DFT results

compound, space group, system, functional, remark, result
amorphous HfO2 with 6.7 OH groups/nm², -, "C atom (bonded to 3 H and N; one of 8 alike) of intact adsorbed Zr(NMe2)4, surface coverage 0.84 nm⁻²", PBEsol ΔSCF on r2SCAN+rVV10 geometries, "not checked against measurements; one small patch, and a learned potential made the glass; at best metastable, as a reacted form is lower; a bond of the surface opens", "core-level C 1s binding-energy shift (relative to C bonded to 3 H and N in gaseous Zr(NMe2)4, a mean over 8 such atoms) -0.57 eV"
Ru(0001) surface with a monolayer of hydrogen adsorbed at fcc hollow sites, -, "C atom (bonded to 2 H, C and Si) of intact adsorbed (3-aminopropyl)triethoxysilane, surface coverage 0.63 nm⁻²", r2SCAN ΔSCF on r2SCAN+rVV10 geometries, "not checked against measurements; at best metastable, as a reacted form is lower; the hole is probably overscreened in this small cell", "core-level C 1s binding-energy shift (relative to C bonded to 2 H, C and Si in gaseous APTES, after adding the adsorbate-free surface's work function) 0.10 eV; final-state (screening) part of the C 1s shift (relative to C bonded to 2 H, C and Si in gaseous APTES, after adding the adsorbate-free surface's work function) -1.19 eV"
α-cristobalite SiO2(101) with surface Si-H at 4.9 per square nanometre, -, "C atom (in C5H9O2; bonded to H, O and 2 C) of reacted acetylacetone (enol) (turned into C5H9O2 (with H from the slab, on Si)), surface coverage 0.61 nm⁻²", r2SCAN ΔSCF on r2SCAN+rVV10 geometries, not checked against measurements; other products may be lower, "core-level C 1s binding-energy shift (relative to C bonded to O and 2 C in gaseous Hacac, 1.25, 1.43 and 1.50 Å from its heavy neighbours) -0.89 eV; initial-state part of the C 1s shift (relative to C bonded to O and 2 C in gaseous Hacac, 1.25, 1.43 and 1.50 Å from its heavy neighbours) -0.27 eV; final-state (screening) part of the C 1s shift (relative to C bonded to O and 2 C in gaseous Hacac, 1.25, 1.43 and 1.50 Å from its heavy neighbours) -0.62 eV"
clean bixbyite In2O3(111) surface, -, "C atom (bonded to O and 2 C, and to O of the surface) of intact adsorbed hexafluoroacetylacetone (enol), surface coverage 0.56 nm⁻²", PBEsol ΔSCF on r2SCAN+rVV10 geometries, not checked against measurements, "core-level C 1s binding-energy shift (relative to C bonded to O and 2 C in gaseous Hhfac, 1.23, 1.43 and 1.54 Å from its heavy neighbours) -0.86 eV"
"Si(100)-(2×1) with two Cl atoms per dimer, one at each end", -, "C atom (in C6H18AlN3; bonded to 3 H and N; C-N 1.49 Å; one of 2 alike) of reacted Al(NMe2)3 (turned into C6H18AlClN3 (with Cl from the slab, on Si)), surface coverage 0.85 nm⁻²", HSE06 ΔSCF on r2SCAN+rVV10 geometries, not checked against measurements; other products may be lower, core-level C 1s binding-energy shift (relative to C bonded to 3 H and N in gaseous Al(NMe2)3) -0.51 eV
SiO2/4H-SiC (polar faces), -, C atom (bonded to 3 Si at 1.78 Å; 2.0 Å from the defect's centre; 3.2 Å into the 4H-SiC from the interface at the C face (000-1) of 4H-SiC) at a Si vacancy (charge -3; spin moment 1 μB; 3.8 Å into the 4H-SiC from the interface at the C face (000-1) of 4H-SiC) in a stack, r2SCAN ΔSCF on HSE06 geometries, atoms' shifts narrowly missed their lab check; one small model of the interface; the mean of any spin-split line, core-level C 1s binding-energy shift (relative to the same atom without the defect) -3.16 eV
hydroxylated (-111) surface of monoclinic ZrO2 with 4.5 bridging OH groups per nm², -, "C atom (bonded to 2 N, and to Zr of the surface) of intact adsorbed 1,3-dimethylimidazol-2-ylidene, surface coverage 0.75 nm⁻²", HSE06 ΔSCF on r2SCAN+rVV10 geometries, not checked against measurements; a bond of the surface opens, core-level C 1s binding-energy shift (relative to C bonded to 2 N in gaseous IMe) 0.34 eV
surface-hydroxylated (0001) α-Al2O3 (areal density of bridging OH = 15.3 nm⁻²), -, "C atom (in a molecule with no bond to the surface; bonded to 4 C) of intact adsorbed dicobalt hexacarbonyl tert-butylacetylene, surface coverage 0.73 nm⁻²", PBEsol ΔSCF on r2SCAN+rVV10 geometries, not checked against measurements, core-level C 1s binding-energy shift (relative to C bonded to 4 C in gaseous CCTBA) -0.91 eV
bare Mo(110), -, "C atom (bonded to H, 2 C and Mo; one of 4 alike) of intact adsorbed Mo(C6H6)2, coverage 0.89 per nm²", RPBE ΔSCF on r2SCAN+rVV10 geometries, "not checked against measurements; partly dissociated, with a bond stretched by over 18%", "core-level C 1s binding-energy shift (relative to C bonded to H, 2 C and Mo in gaseous Mo(C6H6)2, after adding the adsorbate-free surface's work function) -1.41 eV"
4H-SiC, P63mc, "Be–F complex (Be_Si–F_i), 4H polytype, charge -1, on the Si site with 4 C at 1.89 to 1.90 Å, atom: C with 1 F at 1.46 Å and 3 Si at 1.86 to 1.88 Å, 1.5 Å from the defect", PBEsol ΔSCF on r2SCAN geometries, such values missed their lab check, core-level C 1s binding-energy shift (relative to the same site in the perfect crystal) 1.51 eV; core-level C 1s binding-energy shift (relative to the mean over C's sites in the perfect crystal) 1.48 eV
"bare Ge(100), with buckled dimers (p(2×2))", -, "C atom (in C6H18HfN3; bonded to 3 H and N; C-N 1.46 Å; one of 4 alike) of the adsorbed product of the step Hf(NMe2)3* → Hf(NMe2)2* + NMe2* (earlier: Hf(NMe2)4 dissociates at its bond to NMe2), coverage 0.78 per nm²", r2SCAN ΔSCF on r2SCAN+rVV10 geometries, not checked against measurements; the product may have lower forms, "core-level C 1s binding-energy shift (relative to C bonded to 3 H and N in gaseous Hf(NMe2)4, a mean over 8 such atoms) 0.41 eV; initial-state part of the C 1s shift (relative to C bonded to 3 H and N in gaseous Hf(NMe2)4, a mean over 8 such atoms) 2.08 eV; final-state (screening) part of the C 1s shift (relative to C bonded to 3 H and N in gaseous Hf(NMe2)4, a mean over 8 such atoms) -1.67 eV"
"p(2×2)-O/Ir(111) (0.25 ML, fcc hollow)", -, "C atom (bonded to 3 H and C; one of 2 alike) of intact adsorbed HNEt2, surface coverage 0.98 nm⁻²", PBEsol ΔSCF on r2SCAN+rVV10 geometries, not checked against measurements, "core-level C 1s binding-energy shift (relative to C bonded to 3 H and C in gaseous HNEt2, after adding the adsorbate-free surface's work function) -0.49 eV"
bare β-Si3N4(0001), -, "C atom (bonded to 3 H and N; one of 8 alike) of intact adsorbed Hf(NMe2)4, coverage 0.67 per nm²", HSE06 ΔSCF on r2SCAN+rVV10 geometries, "not checked against measurements; the surface is metastable, as it has a lower form; partly dissociated, with a bond stretched by over 18%", "core-level C 1s binding-energy shift (relative to C bonded to 3 H and N in gaseous Hf(NMe2)4, a mean over 8 such atoms) 0.29 eV"
bare Cu(111), -, "C atom (bonded to 3 H and O; C-O 1.40 Å) of intact adsorbed Al(OMe)3, coverage 1.14 per nm²", r2SCAN ΔSCF on r2SCAN+rVV10 geometries, not checked against measurements, "core-level C 1s binding-energy shift (relative to C bonded to 3 H and O in gaseous Al(OMe)3, after adding the adsorbate-free surface's work function) -1.60 eV; initial-state part of the C 1s shift (relative to C bonded to 3 H and O in gaseous Al(OMe)3, after adding the adsorbate-free surface's work function) 0.32 eV; final-state (screening) part of the C 1s shift (relative to C bonded to 3 H and O in gaseous Al(OMe)3, after adding the adsorbate-free surface's work function) -1.92 eV"
(001)-oriented anatase TiO2 after surface hydroxylation (4.7 × 10¹⁴ terminal OH groups/cm²), -, "C atom (in C9H21O3Ti; bonded to H, O and 2 C; one of 3 alike) of the adsorbed product of the step O-H* + Ti(OiPr)4 → O-Ti(OiPr)3* + iPrOH, surface coverage 0.78 nm⁻²", r2SCAN ΔSCF on r2SCAN+rVV10 geometries, not checked against measurements; the real surface's full reconstruction is left out; the product may have lower forms, "core-level C 1s binding-energy shift (relative to C bonded to H, O and 2 C in gaseous Ti(OiPr)4) -0.44 eV; initial-state part of the C 1s shift (relative to C bonded to H, O and 2 C in gaseous Ti(OiPr)4) 0.58 eV"
"ZnO(0001) (wurtzite, hydroxylated, 5.6 bridging OH/nm²)", -, "C atom (in C5H15N2Sn; bonded to 3 H and Sn) of the adsorbed product of the step O-H* + SnMe(NMe2)3 → O-SnMe(NMe2)2* + HNMe2, surface coverage 0.92 nm⁻²", r2SCAN ΔSCF on r2SCAN+rVV10 geometries, not checked against measurements; the slab has an unscreened polarization field; the product may have lower forms, core-level C 1s binding-energy shift (relative to C bonded to 3 H and Sn in gaseous SnMe(NMe2)3) -3.02 eV; initial-state part of the C 1s shift (relative to C bonded to 3 H and Sn in gaseous SnMe(NMe2)3) -1.80 eV; final-state (screening) part of the C 1s shift (relative to C bonded to 3 H and Sn in gaseous SnMe(NMe2)3) -1.22 eV